Computed values

## GaCr(BO$_{3}$)$_{2}$ (R$\bar{3}$, #148), v$_\text{O}$ (q = 0)
DFT-r2SCAN results
net magnetic moment of the vacancy supercell relative to the pristine supercell: 0.00 Bohr magnetons

## Zn$_{24}$S$_{23}$ (Cm, #8), v$_\text{Zn}$ (q = 0)
DFT-r2SCAN results
net magnetic moment of the vacancy supercell relative to the pristine supercell: 0.00 Bohr magnetons

## Mg$_{6}$VMn$_{3}$Fe$_{5}$H$_{30}$ (P1, #1), Va$_\text{Mn}$ (q = 0)
DFT-r2SCAN results
net magnetic moment of the vacancy supercell relative to the pristine supercell: -7 Bohr magnetons

## Eu$_{4}$Hf$_{13}$N$_{21}$ (C2/m, #12), v$_\text{N}$ (q = 0)
DFT-r2SCAN results
net magnetic moment of the vacancy supercell relative to the pristine supercell: 2.51 Bohr magnetons

## Sr$_{6}$Ca$_{2}$As$_{2}$Te$_{5}$ (R$\bar{3}$m, #166), v$_\text{Te}$ (q = 0)
r²SCAN+rVV10 results
net magnetic moment of the vacancy supercell relative to the pristine supercell: 0.00 Bohr magnetons

## orthorhombic LuFeO$_{3}$ (Pnma, #62), v$_\text{Lu}$ (q = 0)
DFT-r2SCAN results
net magnetic moment of the vacancy supercell relative to the pristine supercell: 1 Bohr magnetons

## ScSeS (P2$_{1}$/c, #14), v$_\text{Sc}$ (q = 0)
DFT-r2SCAN results
net magnetic moment of the vacancy supercell relative to the pristine supercell: 0.00 Bohr magnetons

## Sr$_{3}$Sn$_{2}$Se$_{5}$ (P$\bar{1}$, #2), v$_\text{Se}$ (q = 0)
r²SCAN+rVV10 results
net magnetic moment of the vacancy supercell relative to the pristine supercell: 0.00 Bohr magnetons